With RPBE on r²SCAN geometries, we obtain for a Zn substitutional on Si (Zn_{Si}) in Ni2Si [Pnma] (remark: not checked against measurements) a defect formation energy of dissolved Zn, chemical potentials fixed by bulk Zn and bulk Si of 0.78 eV.

With RPBE on r²SCAN geometries, we obtain for a Re substitutional on Zr (Re_{Zr}) in ZrSi2 [Cmcm] (remark: not checked against measurements) a defect formation energy of dissolved Re, chemical potentials fixed by bulk Re and bulk Zr of 3.21 eV.

Calculations on a Mg substitutional on Pt (Mg_{Pt}) in PtAl2 [Fm-3m] (rich limits from the elemental reference phases or the onset of spontaneous vacancy formation, neglecting secondary compound phases) with RPBE on r²SCAN geometries (remark: not checked against measurements) yield a dissolution energy of Mg from bulk Mg (Pt-rich) of 3.84 eV and a dissolution energy of Mg from bulk Mg (Al-rich) of 1.20 eV.

Calculations on an added Sb atom in a-Al2O3 (q = +1, EF = Eg/2 above the VBM, average of the lowest-energy sites of all cells) with PBEsol on r²SCAN geometries (remark: not checked against measurements; a learned potential made the glass) yield a solution energy relative to a free Sb atom of -0.71 eV.

With DFT (r2SCAN), we obtain for a La substitutional on Co (La_{Co}) in CoSi2 [Fm-3m] (remark: not checked against measurements) a defect formation energy of dissolved La, chemical potentials fixed by bulk La and bulk Co of 4.72 eV.

With DFT (r2SCAN), we obtain for a Ca substitutional on Si (Ca_{Si}) in NiSi [Pnma] (rich limits from the elemental reference phases or the onset of spontaneous vacancy formation, neglecting secondary compound phases) (remark: not checked against measurements) a dissolution energy of Ca from bulk Ca (Ni-rich) of 0.73 eV and a dissolution energy of Ca from bulk Ca (Si-rich) of 1.67 eV.

With DFT (r2SCAN), we obtain for an added Mo atom in a-Y2Si2O7 (q = +4, EF = Eg/2 above the VBM, average of the lowest-energy sites of all cells) (remark: not checked against measurements; a learned potential made the glass) a solution energy with bulk molybdenum as the reference state of 3.43 eV and a solution energy relative to a free Mo atom of -2.19 eV.

With DFT (r2SCAN), we obtain for Cd in an interstitial position (Cd_{i}) in TaSi2 [P6222] (remark: not checked against measurements; it pushes an atom of Si off its site) an E_sol(Cd) vs. bulk Cd of 6.23 eV.

With RPBE on r²SCAN geometries, we obtain for Sb on Ta's site in Ta2C [P-3m1] (rich limits set by the pure elements or spontaneous vacancies, ignoring other compounds) (remark: not checked against measurements) a dissolution energy of Sb from bulk Sb (Ta-rich) of 4.01 eV and a dissolution energy of Sb from bulk Sb (C-rich) of 3.01 eV.

Calculations on a La substitutional on Ti (La_{Ti}) in TiSi2 [Cmcm] (rich limits from the elemental reference phases or the onset of spontaneous vacancy formation, neglecting secondary compound phases) with RPBE on r²SCAN geometries (remark: not checked against measurements) yield a dissolution energy of La from bulk La (Ti-rich) of 2.76 eV and a dissolution energy of La from bulk La (Si-rich) of 1.39 eV.

With RPBE on rescaled r²SCAN geometries, we obtain for P trapped at a vacancy of N in ZrN [Fm-3m] (P next to 6 Zr, including the vacancy's formation, P taken from PH3 with release of H2, removed N referred to the pure element) (remark: not checked against measurements) a dissolution energy neglecting zero-point vibrations of 2.84 eV and a heat of solution with the ZPE correction calculated in r2SCAN of 2.70 eV.

With RPBE on r²SCAN geometries, we obtain for a Mg substitutional on Ti (Mg_{Ti}) in RuTi [Pm-3m] (remark: not checked against measurements; may not be converged with the cell's size) a defect formation energy of dissolved Mg, chemical potentials fixed by bulk Mg and bulk Ti of 0.93 eV.

With optB86b-vdW on r²SCAN geometries, we obtain for K on Al's site in RuAl [Pm-3m] (rich limits set by the pure elements or spontaneous vacancies, ignoring other compounds) (remark: not checked against measurements) a dissolution energy of K from bulk K (Ru-rich) of 6.26 eV and a dissolution energy of K from bulk K (Al-rich) of 7.52 eV.

Calculations on an Ir substitutional on Si (Ir_{Si}) in Pd2Si [P-62m] (most stable of the symmetry-inequivalent sites, chemical-potential limits from the pure elements or the onset of spontaneous vacancies, other compounds neglected) with PBEsol on r²SCAN geometries (remark: not checked against measurements) yield a dissolution energy of Ir from bulk Ir (Pd-rich) of 1.38 eV and a dissolution energy of Ir from bulk Ir (Si-rich) of 3.67 eV.

With RPBE on rescaled r²SCAN geometries, we obtain for He at a vacancy trap on the Hf sublattice of HfN [Fm-3m] (He with 6 N in its coordination shell, energy to create the vacancy included, uptake from He gas, Hf removed to a pure Hf reservoir) (remark: not checked against measurements) a dissolution energy neglecting zero-point vibrations of 2.01 eV and a heat of solution with the ZPE correction calculated in r2SCAN of 2.10 eV.

Calculations on a Zn substitutional on C (Zn_{C}) in W2C [P-31m] (most stable of the symmetry-inequivalent sites, chemical-potential limits from the pure elements or the onset of spontaneous vacancies, other compounds neglected) with optB86b-vdW on r²SCAN geometries (remark: not checked against measurements) yield a dissolution energy of Zn from bulk Zn (W-rich) of 4.02 eV and a dissolution energy of Zn from bulk Zn (C-rich) of 4.18 eV.

Calculations on C in an interstitial position (C_{i}) in Ta4N3 [I4/mmm] (lowest-energy site, C coordinated by 6 Ta, relative to C in diamond) with RPBE on rescaled r²SCAN geometries (remark: not checked against measurements) yield a dissolution energy neglecting zero-point vibrations of -0.38 eV.

Calculations on an added Mg atom in a-La2O3 (q = +2, EF = Eg/2 above the VBM, average of the lowest-energy sites of all cells) with r²SCAN+rVV10 on r²SCAN geometries (remark: not checked against measurements; a learned potential made the glass; the glass settled further in some cells) yield a solution energy with bulk magnesium as the reference state of -3.45 eV and a solution energy relative to a free Mg atom of -5.26 eV.

With rev-vdW-DF2 on r²SCAN+rVV10 geometries, we obtain for one triplet O2 molecule in amorphous phase of Zr2Al2O7 (lowest-energy site in one cell, centered 1.73 Å from the nearest atom of the pristine glass, shortest O–O contact 2.46 Å) (remark: not checked against measurements; a learned potential made the glass; bonds of the glass change; the search can miss sites where the gas takes an electron or reacts) a dissolution energy (referenced to the free gas, negative if favorable) of 0.69 eV.

With RPBE on r²SCAN geometries, we obtain for Hf on Ru's site in Ru2Al3 [I4/mmm] (remark: not checked against measurements) a defect formation energy of dissolved Hf, chemical potentials fixed by bulk Hf and bulk Ru of 1.40 eV.

With DFT (r2SCAN), we obtain for an added Rh atom in a-Sc2O3 (q = +2, EF = Eg/2 above the VBM, average of the lowest-energy sites of all cells) (remark: not checked against measurements; a learned potential made the glass) a solution energy with bulk rhodium as the reference state of 2.28 eV and a solution energy relative to a free Rh atom of -3.13 eV.

Calculations on interstitial Zn in WC [P-6m2] with RPBE on r²SCAN geometries (remark: not checked against measurements) yield an E_sol(Zn) vs. bulk Zn of 7.49 eV.

Calculations on Ga on N's site in Ti2N [P42/mnm] (rich limits set by the pure elements or spontaneous vacancies, ignoring other compounds) with DFT (r2SCAN) (remark: not checked against measurements) yield a dissolution energy of Ga from bulk Ga (Ti-rich) of 2.37 eV and a dissolution energy of Ga from bulk Ga (N-rich) of 6.77 eV.

Calculations on one H2 molecule in amorphous phase of GeSe2 (deepest energy well in a single cell, centered 3.15 Å from the closest atom of the undisturbed matrix, with a closest contact of 3.05 Å between H and Se) with PBE0-D3(BJ) on r²SCAN+rVV10 geometries (remark: not checked against measurements; a learned potential made the glass) yield a dissolution energy (referenced to the free gas, negative if favorable) of -0.14 eV.

Calculations on an added Ag atom in a-Zn2SiO4 (q = -1, EF = Eg/2 above the VBM, average of the lowest-energy sites of all cells) with r²SCAN+rVV10 on r²SCAN geometries (remark: not checked against measurements; a learned potential made the glass) yield a solution energy with bulk silver as the reference state of 2.54 eV and a solution energy relative to a free Ag atom of -0.63 eV.

Calculations on an added Ru atom in a-GeO2 (q = +2, EF = Eg/2 above the VBM, average of the lowest-energy sites of all cells) with DFT (r2SCAN) (remark: not checked against measurements; a learned potential made the glass) yield a solution energy with bulk ruthenium as the reference state of 2.58 eV and a solution energy relative to a free Ru atom of -3.69 eV.

Calculations on a Re substitutional on Si (Re_{Si}) in WSi2 [I4/mmm] with optB86b-vdW on r²SCAN geometries (remark: not checked against measurements; may not be converged with the cell's size) yield a defect formation energy of dissolved Re, chemical potentials fixed by bulk Re and bulk Si of 3.91 eV.

Calculations on Ir interstitial in hydrogenated amorphous silicon carbonitride (a-SiCN:H, 21 at.% H) (q = +3, EF = Eg/2 above the VBM, average of the lowest-energy sites of all cells) with DFT (r2SCAN) (remark: not checked against measurements; the glass is a bond-switching model; the guest binds to a flaw of the glass in some cells) yield a solution energy with bulk iridium as the reference state of 3.52 eV and a solution energy relative to a free Ir atom of -3.58 eV.

Calculations on a Pt substitutional on Mo (Pt_{Mo}) in MoC [P-6m2] (rich limits from the elemental reference phases or the onset of spontaneous vacancy formation, neglecting secondary compound phases) with DFT (r2SCAN) (remark: not checked against measurements) yield a dissolution energy of Pt from bulk Pt (Mo-rich) of 2.87 eV and a dissolution energy of Pt from bulk Pt (C-rich) of 2.44 eV.

With PBEsol on rescaled r²SCAN geometries, we obtain for Cl in an interstitial position (Cl_{i}) in Nb [Im-3m] (lowest-energy site, Cl coordinated by 6 Nb, relative to gas-phase Cl2) (remark: not checked against measurements) a dissolution energy neglecting zero-point vibrations of 0.83 eV and a heat of solution with the ZPE correction calculated in r2SCAN of 0.88 eV.

Calculations on Fe in an interstitial position (Fe_{i}) in TaB2 [P6/mmm] with DFT (r2SCAN) (remark: not checked against measurements; the ideal crystal is unstable in this method; it pushes an atom of B off its site) yield an E_sol(Fe) vs. bulk Fe of 4.83 eV.

With PBE0-D3(BJ) on r²SCAN+rVV10 geometries, we obtain for one N2 molecule in amorphous phase of ZrSiO4 (deepest energy well in a single cell, centered 2.44 Å from the closest atom of the undisturbed matrix, with a closest contact of 2.52 Å between N and O) (remark: not checked against measurements; a learned potential made the glass; bonds of the glass change) a dissolution energy (referenced to the free gas, negative if favorable) of 0.23 eV.